Simulation summary

## orthorhombic MoZrCaO6 in P2_12_12, orthorhombic
GGA-PBE results
calculated least direct gap: 3.01 eV